We ran PET-OMat-S (machine-learned potential) on TiTa3Co8 intermetallic (P-4m2, tetragonal) (-3% (001) biaxial strain) and found that its E(ε) − E(0) is 26.49 meV/atom and its mean biaxial stress (tension positive) is -11.77 GPa.